First-principles data

O4SbV (space group I41md), neutral missing Sb atom (Va_Sb), simulation box of 24 atoms by HSE => computed electronic gap between occupied and empty levels 1.087 eV, net μ_spin per cell 3 Bohr magnetons, largest local spin magnetic moment μ_spin 0.930 Bohr magnetons